[PET-MAD-S 1.6 (machine-learned potential)] PdZrSb (space group Pnma), neutral V_Pd center, 24-atom host supercell, chemical potentials taken from the elemental phases: formation energy = 0.78 eV